Computed values

With GGA-PBE, we obtain for the europium rhenium boride EuRe2B6 (Immm) a shear modulus of 147 GPa and a Young's modulus of 369 GPa. With r2SCAN+rVV10, we obtain for the lead rhodium telluride Pb3Rh2Te3 (R-3) a shear modulus of 40 GPa and a Young's modulus of 101 GPa. Calculations on ordered Cs0.5Rb0.5BeVO4 (P-3m1) with r2SCAN+rVV10 yield a shear modulus of 23 GPa and a Young's modulus of 61 GPa. With r2SCAN+rVV10, we obtain for intermetallic BaLaTl2 (Fm-3m) a shear modulus of 16.1 GPa and a Young's modulus of 42.7 GPa. Calculations on the rhenium aluminum germanide ReAlGe (I4mm) with r²SCAN yield a shear modulus of 164 GPa and a Young's modulus of 390 GPa. With r²SCAN, we obtain for the scandium zirconium oxide Sc2Zr2O7 (Cm) a shear modulus of 79.5 GPa and a Young's modulus of 210 GPa. With r2SCAN+rVV10, we obtain for CdCe2N2Se2 (P4_2/nmc) a shear modulus of 39 GPa and a Young's modulus of 101 GPa. With GGA-PBE, we obtain for Pd13Ga5 (C2/m) a shear modulus of 53 GPa and a Young's modulus of 143 GPa.